First-principles data

At the r2SCAN meta-GGA level, gallium diffusing interstitially in niobium diboride in P6/mmm, No. 191 shows a Bader charge of Ga (at the transition state) of 0.17 e, a magnetic moment of Ga (at the transition state) of 0 μB, a relaxation volume (at the transition state) of 22.6 Å³, a shortest Ga-B distance (at the transition state) of 1.94 Å and a shortest Ga-Nb distance (at the transition state) of 2.21 Å.